First-principles data

Ia-3 In2O3 containing 1.9×10²¹ Se atoms/cm³ in place of 6.25% of the In atoms, periodic supercell, dopant charge state q = 0, site next to 6 O, undoped r2SCAN cell parameters, site point group 1, SOC not included by TASK on r2SCAN geometries (remark: not checked against measurements; another form is close in energy, and other methods may prefer it) → doping-induced shift of the lowest sublevel of the split valence band edge -0.236 eV, spectral weight of the lowest sublevel of the split valence band edge 13 %, dopant-induced energy shift of the second-lowest-lying state split from the valence-band edge 0.025 eV, spectral weight of the second-lowest VBM-derived level 43 %, shift upon doping of the third-lowest split VB-edge level 0.066 eV, spectral weight of the third-lowest level into which the valence band edge splits 8 %
α-Ga2O3 (R-3c) with In on 1.56% of the Ga sites (6.5×10²⁰ cm⁻³), periodic array of neutral dopants, at the undoped r2SCAN lattice, no spin-orbit coupling by TASK on r2SCAN geometries (remark: not checked against measurements) → doping-induced shift of the lowest sublevel of the split valence band edge -0.124 eV, spectral weight of the lowest sublevel of the split valence band edge 8 %, dopant-induced energy shift of the second-lowest-lying state split from the valence-band edge 0.010 eV, spectral weight of the second-lowest VBM-derived level 91 %